DFT results

According to r2SCAN on HSE06 geometries, a complex of a substitutional Mg impurity at the Zn site and a substitutional Ag impurity at the Zn site (Mg_Zn–Ag_Zn) in wurtzite ZnO (charge 0, spin 1/2, about C1 symmetry, nucleus: Zn with 4 O at 1.96 to 1.99 Å, 3.06 Å from the atom with the most spin) has a C_Q(⁶⁷Zn) of 6.43 MHz and an atomic spin population (Voronoi partitioning) of 0.006 electrons. At the PBEsol on HSE06 geometries level, a complex of a substitutional Zn impurity at the Al site and a substitutional Mg impurity at the Al site (Zn_Al–Mg_Al) in corundum (Al2O3) (charge -1, spin 1/2, about C1 symmetry, nucleus: Zn with 6 O at 1.92 to 2.13 Å, part of the defect, 2.08 Å from the atom with the most spin) (remark: HSE06, which gave the structure, may spread the hole too far) shows a C_Q(⁶⁷Zn) of 26.9 MHz and an atomic spin population (Voronoi partitioning) of 0.126 electrons.